rhombohedral Al₄C₃ in R3̄m; HSE06; calculated band gap: 2.16 eV [measured: band gap 3.0 eV (approximate value)]
Zr₂OS in P6₃/mmc; LDA; volume: 14.0 Å³/atom